Task: estimate the PET-OMat-S (machine-learned potential) result for a neutral Li_i center in SiO2 (silicon(IV) oxide) (space group P6_322) (in the silicon-rich limit, using a cell of 36 atoms).
Answer: defect formation energy -0.4 eV

Task: estimate the DFT (PBEsol) result for the (0001) face of NaBi3 (space group P6_3/mmc) (5.6 Å thick layer).
Answer: work function 3.6 eV

Task: estimate the PBEsol+U result for MoWO6 (space group P4mm) (remark: doubtful).
Answer: mean electron mass 0.23 electron masses

Q: What does optB88-vdW give for the (11-20) face of ordered Sr0.2Ca0.8S (space group R-3m) (8.1 Å thick layer)?
A: The ionization potential is 4.3 eV.

Task: estimate the vdW-DF-cx result for a sheet of TaS2 (space group R-3m) (4 layers).
Answer: density of states within about 0.2 eV of the Fermi level 0.492 states/eV per atom

Q: What does DFT (PBEsol) give for the (11-20) face of WSiC2 (space group P3m1) (7.7 Å thick layer)?
A: The surface energy is 2.3 J/m².

Q: What does PBE+D2 give for a sheet of CoTe2 (space group P-3m1) (1 layer)?
A: The density of states within about 0.2 eV of the Fermi level is 0.645 states/eV per atom.

Task: estimate the DFT (PBEsol) result for the (1 0 0) face of BaPb (space group Cmcm) (10.6 Å thick layer).
Answer: surface energy 0.7 J/m²

Task: estimate the PET-OMat-S (machine-learned potential) result for Fe2CoNi (space group P4/mmm).
Answer: energy of formation 0.0 eV per atom

Q: What does DFT (PBEsol) give for the (111) surface of L12 Ni3Fe (space group Pm-3m) (8.1 Å film)?
A: The mean distance to the nearest neighbour is 2.418 Å, the distance between the film's outermost nuclei is 5.984 Å and the shortest distance between two atoms is 2.396 Å.

Q: What does PET-MAD-S 1.6 (machine-learned potential) give for the (0 1 0) face of W2MoGeSi5 (space group Fmm2) (13.6 Å thick layer)?
A: The surface energy is 2.3 J/m².

Task: estimate the DFT (PBEsol) result for the (0 1 0) face of GeSiC (space group C2/m) (6.9 Å thick layer).
Answer: work function 4.5 eV